PBEsol run on Al₃Ga₄CuLa₂ in No. 115 (remark: doubtful: the average over energy may be far from the value at the Fermi level itself, and can even change the other way) finished: N(E) within ~0.4 eV of EF = 0.318 states/eV per atom
HISS run on NiHf₆Te₂ in No. 157, neutral nickel antisite on the hafnium site (14-fold site), supercell size: 27 atoms finished: N(E) within ~0.4 eV of EF = 0.426 states/eV per atom
GFN1-xTB (tight binding) run on WNb₂TaS₈ in No. 25 (remark: doubtful: it relaxed to a cell whose proportions differ from the given one's by over 8%) finished: N(E) within ~0.4 eV of EF = 0.681 states/eV per atom
PBEsol run on Al₃AuSc₂ in No. 194 finished: N(E) within ~0.4 eV of EF = 0.773 states/eV per atom, Hill shear modulus = 69.86 GPa, E_VRH = 172.0 GPa, elastic constant C11 = 198.0 GPa, elastic constant C12 = 56.49 GPa, elastic constant C13 = 59.64 GPa
r²SCAN run on TiAu2Cu in P4/mmm finished: N(E) within ~0.4 eV of EF = 0.509 states/eV per atom, spin polarization ratio near the Fermi energy = 25.85 %, largest local spin magnetic moment μ_spin = 0.749 Bohr magnetons
r2SCAN+SOC run on LiIrSn4 in Fmmm finished: N(E) within ~0.4 eV of EF = 0.204 states/eV per atom
BLYP run on Sr2IrZn in R3m, La substituting for Sr (site 1 of 2), 1 in 14 finished: N(E) within ~0.4 eV of EF = 0.564 states/eV per atom
r²SCAN run on AlGa₂P₂Sb in No. 69 finished: N(E) within ~0.4 eV of EF = 0.446 states/eV per atom
LDA run on Heusler Co₂FeGe finished: N(E) within ~0.4 eV of EF = 1.290 states/eV per atom, largest local spin magnetic moment μ_spin = 2.649 Bohr magnetons
r²SCAN run on Pd₃Pt₁₂Cr in No. 123, iron at the platinum position (site 2 of 5), 4.17% Fe doping (remark: doubtful) finished: N(E) within ~0.4 eV of EF = 1.211 states/eV per atom
HSE06 run on Mo₂W₅Ta in No. 139, neutral molybdenum-site vacancy, supercell size: 32 atoms finished: N(E) within ~0.4 eV of EF = 0.401 states/eV per atom
HSE06 run on MoTiNb₂C₄ in No. 119, neutral niobium antisite on the titanium site, supercell size: 32 atoms finished: N(E) within ~0.4 eV of EF = 0.320 states/eV per atom